| formula | case | method | remark | energy barrier to migration with the cell volume changed hydrostatically by +1.5% [eV] | migration energy at -1% strain under uniaxial stress along [100] [eV] | migration energy at +1% strain under uniaxial stress along [100] [eV] |
|---|---|---|---|---|---|---|
| baddeleyite (ZrO₂) | Sbᵢ migration, path: the lowest for long-range travel within one plane, charge -1 | DFT-r2SCAN | a rival form or path lies close; not checked against measurements | 1.584 | 1.609 | 1.711 |